| Crystal | Symmetry | System | Theory | Remark | Result |
|---|---|---|---|---|---|
| Hg4TeO7 | #216 | - | DFT (LDA) | doubtful | average distance from each atom to its closest neighbor 2.020 Å |
| Ga2AlPAs2 | #8 | (001) plane strained biaxially by +2% | PET-OMAD-S (machine-learned potential) | - | volume 22.4 Å³ per atom |